First-principles data

Q: What does GGA-PBEsol give for Ge segregated at the Σ9 (221)[11̄0] symmetric tilt grain boundary in fcc Rh (one segregated atom for every 0.87 nm² of boundary) (remark: only its sign in r2SCAN was checked against measurements)?
A: The Rice-Wang change in the work of separation per solute atom (negative if embrittling) (solute at its most stable site on either fracture surface) is -1.03 eV.

Q: What does RPBE give for P_Al at the coincidence-site-lattice interface between Al-terminated θ-CuAl₂(001) and Ta-terminated WC-type TaN(0001) (one solute per 1.08 nm² of interface, lattice-matched at 3:15 surface cells with a 15° twist, mismatch strain of 0.1% and -3.7% taken up by TaN) (remark: the same calculation in r2SCAN missed its lab check; an idealized interface, with no sites tried inside the TaN; may depend strongly on the coverage; the conductor would break within itself first; the fracture surfaces are metastable)?
A: The Rice-Wang change in the work of separation per solute atom (negative if embrittling) (solute on the TaN fracture surface) is -2.06 eV.

Task: estimate the RPBE result for cobalt at the coincidence-lattice interface between the (111) face of Ir and the (001) face of TiN (one solute per 1.02 nm² of interface, lattice-matched at 16:11 surface cells with a 4.3° twist, mismatch strain of 3.6% and 0.3% taken up by TiN) (remark: the same calculation in r2SCAN missed its lab check; an idealized interface, with no sites tried inside the TiN).
Answer: Rice-Wang change in the work of separation per solute atom (negative if embrittling) (solute on the TiN fracture surface) 2.61 eV

Task: estimate the RPBE result for C substituting for Si at the coincidence interface of tetragonal WSi₂(110) with Si-terminated 3C-SiC(111) (one solute per 0.71 nm² of interface, lattice-matched at 4:9 surface cells with a 0.2° twist, mismatch strain of -1.7% and -2.5% taken up by SiC) (remark: the same calculation in r2SCAN missed its lab check; an idealized interface, with no sites tried inside the SiC; a lower, rearranged form isn't counted; includes a transfer of charge that parted faces wouldn't have).
Answer: Rice-Wang change in the work of separation per solute atom (negative if embrittling) (solute on the SiC fracture surface) -0.87 eV

Task: estimate the r2SCAN+rVV10 result for phosphorus substituting for nickel at the coincidence interface of NiAl(110) with two graphene layers (1 solute atom/1.04 nm², supercell matching 9:20 surface cells, rotation θ = 30°, ε(graphene) = 0.8%, -1.2%) (remark: the same calculation in r2SCAN missed its lab check; an idealized interface, with no sites tried inside the graphene).
Answer: Rice-Wang change in the work of separation per solute atom (negative if embrittling) (solute on the NiAl fracture surface) -0.06 eV and change in the work of separation per area (solute on the NiAl fracture surface) -0.01 J/m²

Task: estimate the r²SCAN result for Sc at the Σ5 (001) twist GB in fcc Cu (one segregated atom for every 0.64 nm² of boundary) (remark: only its sign was checked against measurements; may depend strongly on the coverage).
Answer: Rice-Wang change in the work of separation per solute atom (negative if embrittling) (solute at its most stable site on either fracture surface) 0.02 eV and change in the work of separation per area (solute at its most stable site on either fracture surface) 0.01 J/m²

Q: What does RPBE+D4 give for an P atom replacing Si at the coincident-lattice interface between orthorhombic Pnma NiSi(010) and two graphene layers (1 solute atom/1.13 nm², supercell matching 4:21 surface cells, rotation θ = 12.6°, ε(graphene) = 2.4%, 1%) (remark: the same calculation in r2SCAN missed its lab check; an idealized interface, with no sites tried inside the graphene)?
A: The Rice-Wang change in the work of separation per solute atom (negative if embrittling) (solute on the NiSi fracture surface) is 0.03 eV.

Q: What does GGA-PBEsol give for Sb at the coincidence interface of Cu(111) with N-terminated TiN(111) (one solute atom per 0.66 nm², matched at 4:3 surface cells, rotated by 30°, TiN strained by -2.4% and -2.4%) (remark: the same calculation in r2SCAN missed its lab check; an idealized interface, with no sites tried inside the TiN)?
A: The Rice-Wang change in the work of separation per solute atom (negative if embrittling) (solute on the Cu fracture surface) is -1.89 eV.

Task: estimate the GGA-PBEsol result for silver at the coincidence-lattice interface of ruthenium (0001) with the nitrogen-terminated (111) face of TiN (one solute per 1.01 nm² of interface, lattice-matched at 16:13 surface cells with a 13.9° twist, mismatch strain of 0.3% and 0.3% taken up by TiN) (remark: the same calculation in r2SCAN missed its lab check; an idealized interface, with no sites tried inside the TiN).
Answer: Rice-Wang change in the work of separation per solute atom (negative if embrittling) (solute on the TiN fracture surface) -0.80 eV

Task: estimate the r²SCAN result for Ir at the Σ19 (116)[1-10] symmetric tilt grain boundary in bcc Mo (one solute atom per 0.61 nm²) (remark: only its sign was checked against measurements).
Answer: Rice-Wang change in the work of separation per solute atom (negative if embrittling) (solute at its most stable site on either fracture surface) 0.27 eV and change in the work of separation per area (solute at its most stable site on either fracture surface) 0.07 J/m²

Q: What does RPBE+D4 give for C-for-Si substitutional defect at the coincidence heterointerface between C54 TiSi₂(001) and two stacked graphene sheets (1 solute per 0.59 nm² of interface area, 1:4 surface unit-cell matching, 0.1° relative rotation, graphene strains -2.8% and -3.4%, a ≤ b ≤ c axis order) (remark: the same calculation in r2SCAN missed its lab check; an idealized interface, with no sites tried inside the graphene; the fracture surfaces are metastable)?
A: The Rice-Wang change in the work of separation per solute atom (negative if embrittling) (solute on the TiSi2 fracture surface) is -0.70 eV.

Task: estimate the r²SCAN result for Cu substituting for Co at the coincidence interface of Si-terminated CoSi2(111) with bcc Ta(110) (one impurity atom per 1.22 nm², near-coincidence match of 5:8 surface cells, in-plane rotation 24.7°, misfit accommodated by straining the tantalum 0.5% and -1.5%) (remark: this method missed its lab check; an idealized interface, with no sites tried inside the Ta; the conductor would break within itself first).
Answer: Rice-Wang change in the work of separation per solute atom (negative if embrittling) (solute on the Ta fracture surface) 0.44 eV and change in the work of separation per area (solute on the Ta fracture surface) 0.06 J/m²

Q: What does RPBE give for Si at the coincidence interface of Ru(0001) with Ti(0001) (one solute atom per 1.01 nm², matched at 16:13 surface cells, rotated by 13.9°, Ti strained by 2.2% and 2.2%) (remark: the same calculation in r2SCAN missed its lab check; an idealized interface, with no sites tried inside the Ti; a lower structure may exist; the conductor would break within itself first)?
A: The Rice-Wang change in the work of separation per solute atom (negative if embrittling) (solute on the Ti fracture surface) is 0.65 eV.

Q: What does RPBE give for Ru substituting for Mo at the coincidence interface of tetragonal MoSi2(110) with β-Si3N4(0001) (one solute atom per 0.53 nm², matched at 3:1 surface cells, rotated by 29.9°, Si3N4 strained by 3.1% and 2.8%) (remark: the same calculation in r2SCAN missed its lab check; an idealized interface, with no sites tried inside the Si3N4; the fracture surfaces are metastable)?
A: The Rice-Wang change in the work of separation per solute atom (negative if embrittling) (solute on the MoSi2 fracture surface) is 0.60 eV.

Q: What does GGA-PBEsol give for interstitial F at the metastable form of the coincidence interface of C54 TiSi2(001) with N-terminated wurtzite AlN(000-1) (one solute atom in 0.79 nm², cells matched 4:9 at the surfaces, in-plane twist 0.1°, AlN strains 2.5% and 1.9%, abc setting ordered shortest to longest) (remark: the same calculation in r2SCAN missed its lab check; an idealized interface, with no sites tried inside the AlN; the clean interface may be only metastable; a lower, rearranged form on a fracture surface isn't counted; the conductor would break within itself first; the fracture surfaces are metastable; includes a transfer of charge that parted faces wouldn't have)?
A: The Rice-Wang change in the work of separation per solute atom (negative if embrittling) (solute on the AlN fracture surface) is 1.77 eV.

Task: estimate the GGA-PBEsol result for Ni substituting for Mo at the coincidence interface of tetragonal MoSi₂(110) with Ti-terminated TiN(111) (one solute per 0.71 nm² of interface, lattice-matched at 4:9 surface cells with a 0.1° twist, mismatch strain of 0.9% and 0.6% taken up by TiN) (remark: the same calculation in r2SCAN missed its lab check; an idealized interface, with no sites tried inside the TiN; the conductor would break within itself first).
Answer: Rice-Wang change in the work of separation per solute atom (negative if embrittling) (solute on the TiN fracture surface) 1.91 eV